Calculated properties

Crystal & Symmetry & Theory & Result \\
\hline
MgRuCoSi & F-43m & DFT-r2SCAN & mass density 7.204 g/cc; nearest-neighbor distance averaged over all atoms 2.515 Å; length of lattice vector a 5.807 Å; mean distance between the cobalt site and the 8 closest atoms 2.515 Å \\
W5MoN6 & #189 & PET-OMat-S (machine-learned potential) & frequency of the lowest Γ-point optical mode (negative values denote imaginary frequencies) 75.12 cm⁻¹ \\
ReAlGe & #129 & DFT-PBEsol & c33 398.7 GPa; c44 176.7 GPa; ν (Hill average) 0.195; longitudinal wave speed c_L in a polycrystal 6.099 km s⁻¹; transverse sound velocity v_t of the polycrystalline aggregate 3.755 km s⁻¹; Θ_D (elastic) 509.1 K \\
YInGaAlN4 & #6 & optPBE-vdW & formation enthalpy -0.9 eV/atom \\